{"compound": "monoclinic Zn3SiGe2P6", "space_group": "C2", "method": "r²SCAN", "ΔE_f [eV atom⁻¹]": -0.29}
{"compound": "hexagonal CdSnSe2", "space_group": "P63mc", "method": "r2SCAN+rVV10", "calculated density [g/cc]": 5.541, "nearest-neighbor distance averaged over all atoms [Å]": 2.690, "cell length a [Å]": 4.154, "c [Å]": 15.61, "mean Cd-site bond distance (CN = 4) [Å]": 2.641}
{"compound": "trigonal Au2MgSrGe2", "space_group": "P-3m1", "method": "PBEsol", "electrical resistivity at 300 K [μΩ·cm]": 31.8}
{"compound": "cubic HgCs2Te", "space_group": "Fm-3m", "method": "HSE06", "ΔE_f [eV atom⁻¹]": -0.85}
{"compound": "orthorhombic Cu2TeS", "space_group": "Cmc21", "method": "PBEsol", "mean density of states in a window of roughly ±0.2 eV centred on E_F [states/eV per atom]": 0.246, "isotropic shear modulus μ (Hill approximation) [GPa]": 14.79, "aggregate Young's modulus Y (VRH) [GPa]": 40.93, "ν_H": 0.384, "v_L (polycrystal) [km/s]": 3.603, "transverse elastic wave velocity in the polycrystal [km/s]": 1.564}
{"compound": "triclinic SnCuF6", "space_group": "P-1", "system": "ε_[010] = -4.5%, uniaxial", "method": "HSE06", "magnetization M [Bohr magnetons per atom]": 0.12}
{"compound": "CsNa2BN2", "space_group": "I4/mmm", "method": "PBEsol+D3(BJ)", "lowest zone-center optical phonon frequency (negative if imaginary) [1/cm]": 108.0}
{"compound": "rhombohedral Zn3CdS4", "space_group": "R3m", "system": "external pressure of 0.5 GPa", "method": "r²SCAN", "cell length a [Å]": 3.873, "c [Å]": 38.40, "calculated density [g/cc]": 4.363, "nearest-neighbor distance averaged over all atoms [Å]": 2.347, "mean Zn-site bond distance (CN = 4) [Å]": 2.348}
{"compound": "tetragonal Sc2MgCSb", "space_group": "P4/mmm", "method": "HSE06", "remark": "without LO-TO splitting", "highest optical phonon frequency at Γ [1/cm]": 595}
{"compound": "SrO4Br2", "space_group": "Ccce", "system": "on the lattice of SrO4Cl2", "method": "vdW-DF-cx", "remark": "doubtful: it relaxed to a cell whose proportions differ from the given one's by over 8%", "calculated minimum vertical band gap [eV]": 1.202}
{"compound": "tetragonal Ir2NbHfCa", "space_group": "I-4m2", "system": "constrained to the CaTiNbIr2 lattice", "method": "r²SCAN", "electrical resistivity at 300 K [μΩ·cm]": 23.1}
{"compound": "MoRu4Co", "space_group": "R3", "system": "+1.6% biaxial strain in the (0001) plane", "method": "r²SCAN", "V/N [Å³ per atom]": 13.6}
{"compound": "trigonal RuNb2", "space_group": "P-3m1", "method": "HSE12s", "remark": "without LO-TO splitting", "highest optical phonon frequency at Γ [1/cm]": 260}
{"compound": "CsNaCrCl6", "space_group": "P312", "method": "HSE12s", "calculated bandgap [eV]": 0.00}
{"compound": "HgZn4Se4Te", "space_group": "Imm2", "method": "r²SCAN", "hole conductivity effective mass (directional harmonic mean) [mₑ]": 0.230}
{"compound": "CaSc2Au3", "space_group": "P4/mmm", "method": "WC", "V/N [Å³ per atom]": 20.2}